First-principles data

crystal & symmetry & case & method & remark & result \\
\hline
cubic Pt₂ZrIn & Fm3̄m & - & r2SCAN & the lattice has imaginary phonons at 295 K in one or more functionals & a-axis lattice constant 6.614 Å \\
polar orthorhombic (Pca21) ZrO2 with Ce on 12.5% of the cation sites & - & stress-free, one quasi-random Zr28Ce4O64 cell & r2SCAN & - & unit-cell parameter a 5.323 Å; lattice parameter b 5.123 Å; cell parameter c 5.155 Å \\
Ca-Hf co-doped wurtzite AlN with 8.33% Ca and 8.33% Hf on the cation sites & - & (0001) film, in-plane biaxial strain -3%, a single quasi-random Al₄₀Ca₄Hf₄N₄₈ configuration & LDA & not checked against measurements & unit-cell parameter a 3.090 Å; cell parameter c 5.125 Å \\
rocksalt Al₀.₇₅Sc₀.₂₅N co-doped with 4.17% Zn on the cation sublattice and 4.17% O on the anion sublattice & - & zero stress, one Al₃₄Sc₁₂Zn₂N₄₆O₂ special quasirandom structure (SQS) & PBEsol & not checked against measurements & unit-cell parameter a 4.182 Å \\